indium gallium oxide (amorphous, 1 In per 5 Ga), O atom (bonded to 3 Ga; 3.63 Å from the defect) at an O vacancy (charge +2; the missing O was bonded to 3 Ga; nearest metals Ga at 2.1 Å, Ga at 2.4 Å, Ga at 3.0 Å, Ga at 3.1 Å and Ga at 3.6 Å)
functional: DFT-r2SCAN
remark: such values missed their lab check; a learned potential made the glass; includes a lasting rearrangement of the glass
¹⁷O QCC (C_Q): 5.77 MHz
η_Q: 0.39